When the (10-10) surface of Mo2Ni3P [P63/mmc] (8.1 Å film) is calculated with LDA, the work function is 5.04 eV. When the (001) surface of rock-salt LuBi [Fm-3m] (18.4 Å film) is calculated with rSCAN, the work function is 4.11 eV. We ran r²SCAN+D3(BJ) on a (10-11) slab of Ba2N (dibarium nitride) [R-3m] (13.4 Å slab) and found that its work function is 2.05 eV. We ran PBEsol on a slab cut parallel to the (0001) plane of ordered Hf0.25Ti0.75 (ca. 9 Å thick, outermost hafnium exchanged for zirconium) and found that its work function is 4.43 eV. When the (100) surface of orthorhombic NiGe [Pnma] (5.4 Å film) is calculated with revPBE, the work function is 4.35 eV. When a (001) slab of rock-salt aluminium arsenide (10.5 Å slab) is calculated with PBEsol, the work function is 4.87 eV. We ran PBEsol on a (010) slab of SrGa2Al2 [Imm2] (8.9 Å slab) and found that its work function is 3.79 eV. When a (110) slab of Li2AgSn [Fm-3m] (4.5 Å slab) is calculated with PBE, the work function is 3.35 eV. When a (010) slab of ordered Zr0.5Ti0.5Si [Pmn2_1] (6.7 Å slab) is calculated with PBEsol, the work function is 2.74 eV. When a slab cut parallel to the (100) plane of PtGe2 (platinum digermanide) (thickness t ≈ 12 Å) is calculated with LDA, the work function is 4.99 eV. When a (110) slab of LiMg2Ag [Fm-3m] (11.8 Å slab) is calculated with r²SCAN+rVV10, the work function is 3.97 eV. We ran PBE+D3(BJ) on a sheet of HfTe2 [P-3m1] (1 layer) and found that its work function is 4.72 eV.